HSE gives orthorhombic KCrO2 (#63) a calculated bandgap energy of 4.80 eV.
HSE predicts that trigonal MgBeZn2Te4 (#156) has a calculated bandgap energy of 2.61 eV.